Q: What does r2SCAN+SOC + Boltzmann transport with a constant mean free path give for ScIr3B (space group Pm-3m) (geometry optimized at the r²SCAN level) (remark: the same calculation in r2SCAN missed its lab check)?
A: The ordinary weak-field Hall coefficient at 295 K (negative if electron-like) is 0.462 ×10⁻¹⁰ m³/C.

Task: estimate the RPBE//r2SCAN+rVV10 result for the reaction SiH2CH3* → SiH* + CH4(g) (elimination from an adsorbed fragment; the group's CH3 leaves with one of its own H atoms) at the two atoms of one dimer (Si-SiH2CH3 and Si-H) on otherwise H-covered Si(001)-2×1 (2.36 nm² cell) (remark: not checked against measurements).
Answer: reaction energy (to the separated products) 1.51 eV, reaction energy (to the adsorbed products, before desorption) 1.60 eV and desorption energy of the gaseous product -0.09 eV

Task: estimate the PBEsol ΔSCF on r2SCAN+rVV10 geometries result for an N atom (in a molecule with no bond to the surface; bonded to 3 H; accepting an H bond from O, donating an H bond to O) of intact adsorbed NH3 on OH-terminated α-cristobalite SiO2(101) bearing 4.9 single Si–OH groups per square nanometer (coverage = 0.61/nm2) (remark: not checked against measurements).
Answer: core-level N 1s binding-energy shift (relative to N bonded to 3 H in gaseous NH3) 0.28 eV

Task: estimate the rev-vdW-DF2 result for bond scission in TiBr2* yielding TiBr* + Br* on Si-terminated TiSi(210) (axes chosen so that b < c < a) (remark: this method puts whole depositions too far uphill).
Answer: reaction energy (each species adsorbed separately) 1.06 eV

Q: What does LAK on r2SCAN geometries give for a Ga atom (bonded to 5 O; 3.99 Å from the defect) at interstitial H (charge -1; as H on metal; nearest metals Zn at 1.6 Å, Ga at 1.8 Å, Ga at 2.7 Å, Ga at 3.4 Å and Ga at 3.4 Å) in amorphous InGaZnO_x (In/Ga/Zn molar ratio 1/4/1) (remark: such values missed their lab check; a learned potential made the glass; usually not the lowest form at this charge)?
A: The quadrupole coupling C_Q of ⁷¹Ga is 19.1 MHz.

Q: What does rev-vdW-DF2 give for Al(CH3O)(CH3)* → Al(CH3)* + CH3O* on Al-terminated Al3Ta(110) (remark: this method puts whole depositions too far uphill)?
A: The reaction energy (each species adsorbed separately) is 0.65 eV.

Task: estimate the HSE06 result for the Si_{Hf}–N_{i} pair in baddeleyite-type hafnium(IV) oxide (charge 0, spin 1/2, about C1 symmetry, nucleus: Hf with 7 O at 2.03 to 2.36 Å and 1 N at 2.77 Å, 2.77 Å from the atom with the most spin) (remark: this charge is never the stable one).
Answer: net spin on the atom (in its Voronoi cell) 0.013 electrons, net s spin on the atom (in its PAW sphere) 0.001 electrons, net p spin on the atom (in its PAW sphere) 0.001 electrons and net d spin on the atom (in its PAW sphere) 0.011 electrons

Q: What does one-shot HSE06 on r2SCAN+rVV10 orbitals and geometries give for a free-standing (112) film of 8 cation layers cut from tetragonal (P42/nmc) Hf0.5Zr0.5O2 (indexed on a 3.6 × 3.6 × 5.2 Å cell, Hf and Zr in alternate planes, with 1 HF taken up on each face per 37 Å² cell) (remark: not checked against measurements; it may have no barrier to the lower form; sensitive to the arrangement of H; only metastable; the k-mesh can miss a band edge)?
A: The ionisation energy (face with the higher vacuum level) is 9.08 eV, the ionisation energy (face with the lower vacuum level) is 8.98 eV, the electron affinity (face with the higher vacuum level) is 3.34 eV, the electron affinity (face with the lower vacuum level) is 3.24 eV and the computed band gap (counting any surface states) is 5.74 eV.

Task: estimate the RPBE result for Ir(111)-supported Ta6 cluster (before reaction with the surface) (remark: the same calculation in r2SCAN+rVV10 missed its lab check; a larger cell may hold a lower, longer shape).
Answer: energy of the heaped or upright form less the flat-lying form 0.66 eV

Task: estimate the ωB97M-V//PBE0-D3(BJ) result for the gas-phase reaction BCl2(OiPr) → BCl(OiPr) + Cl (remark: not checked against measurements).
Answer: bond dissociation enthalpy at 298 K 510.6 kJ/mol, Gibbs energy of reaction at 298 K and 1 bar 468 kJ/mol, Gibbs energy of reaction at 500 K and 1 bar 439 kJ/mol and Gibbs energy of reaction at 700 K and 1 bar 410 kJ/mol

Q: What does PBE0-D3(BJ) on r2SCAN+rVV10 geometries give for one CO molecule in a-Si:H with 10 at.% H (H12Si108 model) (min.-energy site, 1 cell, d(center–nearest atom) = 2.34 Å in pristine glass, min. contact d(C···H) = 2.35 Å) (remark: not checked against measurements; a learned potential made the glass; for the intact gas, which may also react with the glass)?
A: The solution energy (from the free gas, negative if bound) is -0.09 eV.

Task: estimate the r2SCAN result for N occupying the oxygen site in amorphous 5:1:3 In-Ga-Zn oxide (charge -1, as a nitride ion, with N bonded to Zn at 1.87 Å, Zn at 1.95 Å, In at 2.07 Å, In at 2.11 Å) (remark: a learned potential made the glass).
Answer: highest harmonic wavenumber of the defect's atoms, with the host held 693 cm-1 and Bader charge of that N -1.51 e

Q: What does r2SCAN-D4//rev-vdW-DF2 give for solid Sc(hfac)3 (molecular crystal, space group P-3, Z = 6 in the primitive cell, hypothetical structure based on the Mo analogue) (remark: the same calculation in rev-vdW-DF2 missed its lab check on differences between like compounds; melting and decomposition are ignored; this method overstates metal-organics' vapor pressures, on average over tenfold; a very soft mode may overstate the entropy and pressure)?
A: The log10 of the vapor pressure in Pa (0 °C) is -1.4, the log10 of the vapor pressure in Pa (25 °C) is 0.6, the log10 of the vapor pressure in Pa (50 °C) is 2.3, the log10 of the vapor pressure in Pa (100 °C) is 5.0 and the sublimation temperature at a vapor pressure of 1 Torr is 320 K.

Task: estimate the r2SCAN+rVV10 result for the reaction O-Hf(NEtMe)3* + H2O → O-Hf(NEtMe)2(OH)* + HNEtMe (co-reactant's ligand exchange; following O-H* + Hf(NEtMe)4 → O-Hf(NEtMe)3* + HNEtMe; the grafted Hf is bonded to one O and one OH of the surface) on hydroxylated hexagonal La2O3(0001) at a coverage of 10.0 OH per nm² (surface supercell of 1.20 nm²) (remark: not checked against measurements).
Answer: adsorption energy before reaction (negative if bound) -0.86 eV, reaction energy (from the separated reactants to the separated products) -0.61 eV, reaction energy (from the separated reactants to the adsorbed products, before desorption) -1.25 eV and desorption energy of the gaseous product 0.63 eV

Q: What does RPBE//rev-vdW-DF2 give for the reaction Al(CH3CH(CH2)CH3)2Cl* → Al(CH3CH(CH2)CH3)Cl* + CH3CH(CH2)CH3* on Al-terminated θ-CuAl2(001)?
A: The activation barrier from the adsorbed reactant is 0.62 eV and the energy of the transition state relative to the gas-phase reactant is 0.33 eV.

Q: What does ωB97M-V//r2SCAN+rVV10 give for SiH4 on β-Si3N4(0001) with 6.0 F and 6.0 NH per nm² (molecular adsorption, coverage 0.67 nm⁻²) (remark: not checked against measurements)?
A: The adsorption energy (negative if bound) is -0.29 eV.

Task: estimate the r2SCAN result for Cu at the Mo(110)/TaN(0001) coincidence interface with Ta-terminated WC-type TaN (on the most open Mo position, 1 solute per 1.05 nm², 15:14 surface-cell ratio, 0.4° in-plane rotation, TaN under 1.4% and -0.7% strain) (remark: not checked against measurements; an idealized interface, with no sites tried inside the TaN).
Answer: segregation energy from a substitutional site in bulk Mo (negative if bound) -0.06 eV

Task: estimate the optB88-vdW//rev-vdW-DF2 result for the splitting of surface-bound MoO(OH)Cl2 into surface-bound MoO(OH)Cl and one chlorine adatom on the (001) face of beta-Mo2N terminated by molybdenum and nitrogen (remark: the same calculation in rev-vdW-DF2 missed its lab check).
Answer: activation barrier from the adsorbed reactant 0.54 eV

Q: What does HSE06 give for the point defect La_{Ge} in GeSi3 (space group P-4m2) (ordered alloy) (remark: a further charge may be stable; this method missed its lab check)?
A: The highest stable charge is 1 e and the lowest stable charge is -1 e.

Q: What does r2SCAN+rVV10 give for ZnEt2 adsorbed on bare Rh(111) (coverage 1.01 per nm², reacted: split into ZnC2H5 (on Rh) and C2H5 (on Rh), 1 Zn-C bond opened)?
A: The shortest bond from adsorbate Zn to surface Rh is 2.56 Å, the shortest bond from adsorbate C to surface Rh is 2.10 Å and the shortest bond from adsorbate H to surface Rh is 1.87 Å.

Q: What does optB88-vdW//rev-vdW-DF2 give for CHCCH on Si-terminated TaSi2(10-12) (remark: the same calculation in rev-vdW-DF2 missed its lab check; the surface itself rearranges)?
A: The formation energy (against CH4(g) and H2(g)) is 3.05 eV.

Q: What does scalar-relativistic MP2 give for an isolated pair of neutral Co and Mo atoms (lowest electronic state found, head-on collision, by centre-of-mass energy) (remark: not checked against measurements; far from CCSD(T), as second order isn't enough)?
A: The distance of closest approach (at 1 eV) is 1.505 Å, the distance of closest approach (at 3 eV) is 1.460 Å, the distance of closest approach (at 10 eV) is 1.345 Å and the distance of closest approach (at 30 eV) is 1.202 Å.

Q: What does a mean-field microkinetic model on optB88-vdW//rev-vdW-DF2 (worse than guessing on published processes) give for thermal ALD of IrAl on Al/Ir-terminated IrAl(110) from Ir(C2H4)2Cp, then Al(C2H5)3 (doses: 10 Pa for 2 s then 100 Pa for 10 s, with 5 s purges) (remark: this model missed its lab check; the model has no sink for the precursor's carbon, so any that stays limits growth; no growth of IrAl, with solid C favoured; that may be false, as this functional puts deposition too far uphill; not yet steady)?
A: The net Al growth per cycle (100 °C) is 0.00 atoms/nm², the net Ir growth per cycle (100 °C) is 0.00 atoms/nm², the net Al growth per cycle (200 °C) is 0.013 atoms/nm² and the net Ir growth per cycle (200 °C) is 0.00 atoms/nm².

Task: estimate the r2SCAN + one-dimensional multiphonon theory with HSE06 coupling result for the point defect W_{i} in hexagonal gallium mononitride (total spin moment of 1 μB in the +3 charge state and 2 μB in the +2 charge state, with a metastable structure in the +2 charge state) (remark: from an extrapolated curve; near or past the s-wave limit, so it only shows fast capture; depends on where the coupling is taken; such values missed their lab check badly, and real capture can be far faster).
Answer: direct multiphonon capture cross-section at 300 K (electron capture at charge +3) 8.2e-13 cm²

Q: What does LAK give for AuPb3 (space group I-42m) (geometry optimized at the r²SCAN level)?
A: The mean Fermi velocity is 6.33 ×10⁵ m/s.

Task: estimate the r2SCAN-D4//PBE0-D3(BJ) result for the gas-phase reaction [Pb(NMe2)2]2 → 2 Pb(NMe2)2 (remark: not checked against measurements).
Answer: dissociation enthalpy at 298 K 137.1 kJ/mol

Task: estimate the HSE06 result for the point defect Mo_{Zr} in monoclinic zirconium(IV) oxide (total magnetic moment 1 μB for q = +1 and 2 μB for q = 0).
Answer: mass-weighted displacement ΔQ between the charge states (+1/0) 1.76 amu^½ Å and largest displacement of an atom between the charge states (+1/0) 0.12 Å

Q: What does HSE06 give for an N atom (bonded to 3 Si at 1.68 to 1.82 Å; 2.8 Å from the defect's centre; 6.6 Å into the amorphous Si3N4 from the interface) at an N dangling bond (backed by two Si) (charge -1; 5.1 Å into the amorphous Si3N4 from the interface) in a stack of model 2 of the SiO2/Si3N4 interface (remark: one small model of the interface)?
A: The intrinsic-atomic-orbital (IAO) charge of N (ground state) is -1.14 e.

Task: estimate the HSE06 result for a •Si≡Si_3 centre near the interface of Si(001)/SiO2/HfO2 (in the silicon layer, 0.7 Å away from interface 4 with SiO2, bottom (001) face) (remark: one site in one model; shallow levels aren't counted).
Answer: stable charge with the Fermi level at the VBM of Si 0.00 e and stable charge with the Fermi level at the CBM of Si -1 e

Q: What does r2SCAN with semicore states give for a Zn atom (bonded to 4 O at 1.92 to 2.09 Å) in a-InGaZnO4 (low density, 5.24 g/cc) (non-defective cell, melt-quench realization 1) (remark: such values missed their lab check; a learned potential made the glass)?
A: The quadrupole coupling C_Q of ⁶⁷Zn is 31.2 MHz.

Q: What does RPBE ΔSCF on r2SCAN+rVV10 geometries give for a surface Co atom (bonded to 9 Co, and to Cl of the adsorbate; 0.1 Å above the adsorbate-free surface's top heavy atom; one of 6 alike) beside reacted AlCl3 (split into AlCl (on Co) and 2 × Cl (on Co)) on bare Co(0001) slab (coverage = 1.19/nm2) (remark: its lab check passed, but had no case like this; other products may be lower; about the mean of a spin-split line)?
A: The core-level Co 2p3/2 binding-energy shift (relative to the substrate's own line) is -0.17 eV.

Q: What does rev-vdW-DF2//r2SCAN+rVV10 give for the hydroxylated bixbyite In2O3(111) surface bearing 3.4 bridging OH/nm², after 3.4 OH/nm² were substituted by Br (cell area 1.78 nm²)?
A: The shift of the vacuum level from the unmodified surface (against the potential deep in the slab) is 1.49 eV.